Computed values

Within G0W0@ωB97X-D3(BJ)//ωB97X-D3(BJ), gaseous W(C2Me2)(CO)5 (name: (2-butyne)pentacarbonyltungsten) (remark: not checked against measurements) is found to have a vertical ionization energy from occupied level 19 (counted from the HOMO, degenerate levels as one) of 24.0 eV, a vertical ionization energy from occupied level 20 (counted from the HOMO, degenerate levels as one) of 25.3 eV, a vertical ionization energy from occupied level 21 (counted from the HOMO, degenerate levels as one) of 33.7 eV and a vertical ionization energy from occupied level 22 (counted from the HOMO, degenerate levels as one) of 34.5 eV.
Within rev-vdW-DF2, AlI3* dissociating to AlI2* + I* on Al/Sc-terminated Al3Sc(111) at 2.5 acac/nm² (2.03 nm² cell, acac: acetylacetonate) (remark: the layer rearranges into a higher form than its reference, and a lower one may exist) is found to have a TS Al···I distance (bond cleavage) of 3.28 Å, an imaginary frequency of the transition state (magnitude, rigid slab) of 15 1/cm, a Bader charge on the adsorbate in the transition state (net) of -1.09 e and an E_ZPE(TS) − E_ZPE(IS) of 0.00 eV.
the reaction CHC* → C2* + H* on Mo/Si-terminated tetragonal MoSi2(110) was studied in harmonic transition-state theory on r²SCAN+rVV10//rev-vdW-DF2 (remark: the same calculation in rev-vdW-DF2 missed its lab check on barriers), where its log10 kf(200 °C) in s⁻¹ equals 3.1, its log10 kf(300 °C) in s⁻¹ equals 4.9, its log10 kf(400 °C) in s⁻¹ equals 6.2 and its log10 of the reverse reaction rate per site in s⁻¹ at unit coverages and 300 °C equals 5.6.
Within RPBE//rev-vdW-DF2, CH3CH(CH3)OH* decomposition to CH3CH(CH2)OH* + H* over Rh(111) in the presence of coadsorbed ethylcyclopentadienyl (EtCp) at 1.9 nm⁻² (1.57 nm² cell) is found to have an activation energy (Ea) relative to the adsorbed reactant state of 1.02 eV.
the reaction Ru(C6H6)(tmm)* → Ru(cyclo[CCHCHCHCHCH])(tmm)* + H* on Ru(0001) (tmm: trimethylenemethane) was studied in harmonic transition-state theory on RPBE//rev-vdW-DF2 (remark: an adsorbate's ring lies on the surface, and has nearly left its metal), where its log10 of the reverse reaction rate per site in s⁻¹ at unit coverages and 300 °C equals -10.5.
Within HSE06 on r²SCAN+rVV10 geometries, HfO2 in the antipolar Pbca structure, dual-substituted on the cation sublattice with 6.25% Sr and 6.25% Mo (stress-free, one quasi-random Hf28Sr2Mo2O64 cell) (remark: not checked against measurements) is found to have a highest occupied level relative to that of the polar Pca2_1 phase, aligned at the anions of 0.08 eV and a conduction band minimum relative to that of the polar Pca21 phase (aligned at the anions) of -0.14 eV.
Within HSE06 ΔSCF on r²SCAN geometries, a Ga atom (with a share of the trapped electrons; neighbours O at 1.86, 1.94 and 1.94 Å; nearest metal Ga at 2.54 Å; 4.01 Å from the defect) at interstitial H (charge -1; as a hydroxyl; nearest metals Ga at 2.3 Å, Ga at 2.3 Å, Zn at 3.0 Å, Ga at 3.0 Å and Ga at 3.1 Å) in amorphous Ga-Zn oxide (Ga:Zn = 5:1) (remark: not checked against measurements; a learned potential made the glass; the structure isn't a minimum in HSE06; metals trap two of the electrons; without the cell's charged background, about 0.2 eV higher per unit of positive charge) is found to have a ΔEB(Ga 2p) with respect to the pristine-film Ga average of -0.30 eV.
SiH3CH3 adsorbed on Si-terminated MnP-type RhSi(011) (axes b < a < c) precovered with 20.2 Rh per nm² (1.58 nm² cell) was studied in r²SCAN+rVV10//rev-vdW-DF2 (remark: the same calculation in rev-vdW-DF2 missed its lab check on clean surfaces; it may split as it lands), where its adsorption energy E_ads (negative = bound) equals -1.48 eV and its adsorption energy difference from the bare surface (positive if weaker) equals -0.90 eV.